DFT results

With r2SCANh, we obtain for GeSiO4 in Cmmm a computed bandgap energy of 4.99 eV.